With transition-state theory on r²SCAN+rVV10, we obtain for a single cobalt adatom on a bare TiN(100) surface (remark: this method missed its lab check on barriers; functionals disagree on its spin) a hop frequency per pathway in the easiest direction at 25 °C of 2.1e+08 s⁻¹, a hop frequency per pathway in the easiest direction at 100 °C of 1.3e+09 s⁻¹, a hop frequency per pathway in the easiest direction at 250 °C of 1e+10 s⁻¹ and a hop frequency per pathway in the easiest direction at 400 °C of 3.2e+10 s⁻¹. Calculations on a single Cu adatom on two layers of pseudomorphic Cu on Rh(111) with transition-state theory on PBEsol (remark: not checked against measurements; the added element's arrangement is assumed; only a scale, as the barrier is under 3 kT) yield a hop frequency per pathway in the easiest direction at 25 °C of 2.6e+11 s⁻¹, a hop frequency per pathway in the easiest direction at 100 °C of 3.9e+11 s⁻¹, a hop frequency per pathway in the easiest direction at 250 °C of 6.4e+11 s⁻¹ and a hop frequency per pathway in the easiest direction at 400 °C of 8.4e+11 s⁻¹. Calculations on a single magnesium adatom on a bare MgO(100) surface with transition-state theory on HSE06//r²SCAN+rVV10 with r²SCAN+rVV10's prefactor (remark: the same calculation in r2SCAN+rVV10 missed its lab check on barriers) yield a hop frequency per pathway in the easiest direction at 25 °C of 8.5e+09 s⁻¹, a hop frequency per pathway in the easiest direction at 100 °C of 4.2e+10 s⁻¹, a hop frequency per pathway in the easiest direction at 250 °C of 2.6e+11 s⁻¹ and a hop frequency per pathway in the easiest direction at 400 °C of 7.2e+11 s⁻¹. With transition-state theory on r²SCAN+rVV10, we obtain for a Cu adatom on I-covered Cu(111) (θ = 0.25 ML) (remark: not checked against measurements; the added element's arrangement is assumed; only a scale, as the barrier is under 3 kT) a hop frequency per pathway in the easiest direction at 400 °C of 2.1e+11 s⁻¹. With transition-state theory on HSE06//r²SCAN+rVV10 with r²SCAN+rVV10's prefactor, we obtain for a single Mn adatom on Si(111), with one H on each top Si atom (remark: the same calculation in r2SCAN+rVV10 missed its lab check on barriers; the adatom is metastable, as it's lower once it enters or rearranges the surface; the program warned about an electronic state; only a scale, as the barrier is under 3 kT) a hop frequency per pathway in the easiest direction at 25 °C of 7.6e+11 s⁻¹, a hop frequency per pathway in the easiest direction at 100 °C of 1.1e+12 s⁻¹, a hop frequency per pathway in the easiest direction at 250 °C of 1.6e+12 s⁻¹ and a hop frequency per pathway in the easiest direction at 400 °C of 2e+12 s⁻¹. With transition-state theory on PBEsol with r²SCAN+rVV10's prefactor, we obtain for a single W adatom on Mo(110) with Al in a quarter of its top layer (remark: not checked against measurements; the added element's arrangement is assumed) a hop frequency per pathway in the easiest direction at 25 °C of 2e-16 s⁻¹, a hop frequency per pathway in the easiest direction at 100 °C of 8.4e-11 s⁻¹, a hop frequency per pathway in the easiest direction at 250 °C of 0.00021 s⁻¹ and a hop frequency per pathway in the easiest direction at 400 °C of 0.75 s⁻¹. Calculations on a single Cu adatom on bare θ-TaN(0001), ending in Ta with transition-state theory on rev-vdW-DF2 (remark: the same calculation in r2SCAN+rVV10 missed its lab check on barriers) yield a hop frequency per pathway in the easiest direction at 25 °C of 2.3e+09 s⁻¹, a hop frequency per pathway in the easiest direction at 100 °C of 9.2e+09 s⁻¹ and a hop frequency per pathway in the easiest direction at 250 °C of 4.3e+10 s⁻¹. With transition-state theory on r²SCAN+rVV10 with RPBE's prefactor, we obtain for a single Cu adatom on Ni(111) under 1.5% of biaxial compression (remark: not checked against measurements; only a scale, as the barrier is under 3 kT) a hop frequency per pathway in the easiest direction at 25 °C of 9.2e+10 s⁻¹, a hop frequency per pathway in the easiest direction at 100 °C of 1.7e+11 s⁻¹, a hop frequency per pathway in the easiest direction at 250 °C of 3.2e+11 s⁻¹ and a hop frequency per pathway in the easiest direction at 400 °C of 4.7e+11 s⁻¹. Calculations on a single Cu adatom on Co(0001) with Zr in a quarter of its top layer with transition-state theory on RPBE (remark: not checked against measurements; the added element's arrangement is assumed) yield a hop frequency per pathway in the easiest direction at 25 °C of 540 s⁻¹, a hop frequency per pathway in the easiest direction at 100 °C of 52000 s⁻¹, a hop frequency per pathway in the easiest direction at 250 °C of 9.3e+06 s⁻¹ and a hop frequency per pathway in the easiest direction at 400 °C of 1.7e+08 s⁻¹. Calculations on a single Mo adatom on two layers of pseudomorphic Pt on Ir(111) with transition-state theory on r²SCAN+rVV10 (remark: not checked against measurements; functionals disagree on its spin; the added element's arrangement is assumed) yield a hop frequency per pathway in the easiest direction at 25 °C of 1.1e+09 s⁻¹, a hop frequency per pathway in the easiest direction at 100 °C of 5.2e+09 s⁻¹, a hop frequency per pathway in the easiest direction at 250 °C of 3.1e+10 s⁻¹ and a hop frequency per pathway in the easiest direction at 400 °C of 8.3e+10 s⁻¹. Calculations on an isolated Ru adatom on Ta(110) with 25% Sn in the top layer with transition-state theory on RPBE with r²SCAN+rVV10's prefactor (remark: not checked against measurements; probably depends on the cell's size; the added element's arrangement is assumed) yield a hop frequency per pathway in the easiest direction at 25 °C of 8.1e-12 s⁻¹, a hop frequency per pathway in the easiest direction at 100 °C of 4.2e-07 s⁻¹, a hop frequency per pathway in the easiest direction at 250 °C of 0.10 s⁻¹ and a hop frequency per pathway in the easiest direction at 400 °C of 96 s⁻¹. Calculations on a single Cu adatom on Ru(0001) with W in a quarter of its top layer with transition-state theory on PBEsol with r²SCAN+rVV10's prefactor (remark: not checked against measurements; the added element's arrangement is assumed; only a scale, as the barrier is under 3 kT) yield a hop frequency per pathway in the easiest direction at 400 °C of 1.2e+11 s⁻¹. Calculations on a single Pt adatom on Pt(110)-(1×2), with missing rows with transition-state theory on r²SCAN+rVV10 (remark: this method missed its lab check on barriers; the program warned about an electronic state; the slab's magnetism may be an artefact) yield a hop frequency per pathway in the easiest direction at 25 °C of 7.9e-08 s⁻¹, a hop frequency per pathway in the easiest direction at 100 °C of 0.00067 s⁻¹, a hop frequency per pathway in the easiest direction at 250 °C of 20 s⁻¹ and a hop frequency per pathway in the easiest direction at 400 °C of 6200 s⁻¹. With transition-state theory on RPBE with r²SCAN+rVV10's prefactor, we obtain for a single Mo adatom on Mg(0001) (remark: the same calculation in r2SCAN+rVV10 missed its lab check on barriers; only a scale, as the barrier is under 3 kT) a hop frequency per pathway in the easiest direction at 25 °C of 3e+11 s⁻¹, a hop frequency per pathway in the easiest direction at 100 °C of 3.9e+11 s⁻¹, a hop frequency per pathway in the easiest direction at 250 °C of 5.2e+11 s⁻¹ and a hop frequency per pathway in the easiest direction at 400 °C of 6.1e+11 s⁻¹. With transition-state theory on rev-vdW-DF2, we obtain for an isolated silver adatom on the clean (0001) face of alpha-phase Al$_{2}$O$_{3}$ (remark: the same calculation in r2SCAN+rVV10 missed its lab check on barriers; the prefactor is assumed, and may be tenfold off; only a scale, as the barrier is under 3 kT) a hop frequency per pathway in the easiest direction at 250 °C of 1.2e+12 s⁻¹ and a hop frequency per pathway in the easiest direction at 400 °C of 2.5e+12 s⁻¹. Calculations on Cu_1 on Al(100) with transition-state theory on PBEsol with r²SCAN+rVV10's prefactor (remark: the same calculation in r2SCAN+rVV10 missed its lab check on barriers) yield a hop frequency per pathway in the easiest direction at 25 °C of 4.4e-07 s⁻¹, a hop frequency per pathway in the easiest direction at 100 °C of 0.0029 s⁻¹, a hop frequency per pathway in the easiest direction at 250 °C of 68 s⁻¹ and a hop frequency per pathway in the easiest direction at 400 °C of 18000 s⁻¹. With transition-state theory on r²SCAN+rVV10 with PBEsol's prefactor, we obtain for a single Rh adatom on Ti(0001) (remark: this method missed its lab check on barriers) a hop frequency per pathway in the easiest direction at 25 °C of 5.4e+08 s⁻¹, a hop frequency per pathway in the easiest direction at 100 °C of 3e+09 s⁻¹, a hop frequency per pathway in the easiest direction at 250 °C of 2e+10 s⁻¹ and a hop frequency per pathway in the easiest direction at 400 °C of 6e+10 s⁻¹. With transition-state theory on PBEsol with r²SCAN+rVV10's prefactor, we obtain for an isolated Ru adatom on W(110) with 25% Pd in the top layer (remark: not checked against measurements; the added element's arrangement is assumed) a hop frequency per pathway in the easiest direction at 25 °C of 4e-13 s⁻¹, a hop frequency per pathway in the easiest direction at 100 °C of 3.8e-08 s⁻¹, a hop frequency per pathway in the easiest direction at 250 °C of 0.018 s⁻¹ and a hop frequency per pathway in the easiest direction at 400 °C of 25 s⁻¹. Calculations on a single Au adatom on Ag(111) with transition-state theory on RPBE with r²SCAN+rVV10's prefactor (remark: the same calculation in r2SCAN+rVV10 missed its lab check on barriers) yield a hop frequency per pathway in the easiest direction at 25 °C of 5.7e+10 s⁻¹. With transition-state theory on rev-vdW-DF2 with r²SCAN+rVV10's prefactor, we obtain for a single Cu adatom on bare wurtzite ZnO(10-10) (remark: the same calculation in r2SCAN+rVV10 missed its lab check on barriers) a hop frequency per pathway in the easiest direction at 25 °C of 9.3e+07 s⁻¹, a hop frequency per pathway in the easiest direction at 100 °C of 7.7e+08 s⁻¹, a hop frequency per pathway in the easiest direction at 250 °C of 8.6e+09 s⁻¹ and a hop frequency per pathway in the easiest direction at 400 °C of 3.3e+10 s⁻¹. With transition-state theory on RPBE with PBEsol's prefactor, we obtain for Mo_1 on Pd(111) (remark: the same calculation in r2SCAN+rVV10 missed its lab check on barriers; functionals disagree on its spin; the slab's magnetism may be an artefact; only a scale, as the barrier is under 3 kT) a hop frequency per pathway in the easiest direction at 25 °C of 2.7e+11 s⁻¹, a hop frequency per pathway in the easiest direction at 100 °C of 4.7e+11 s⁻¹, a hop frequency per pathway in the easiest direction at 250 °C of 8.8e+11 s⁻¹ and a hop frequency per pathway in the easiest direction at 400 °C of 1.3e+12 s⁻¹.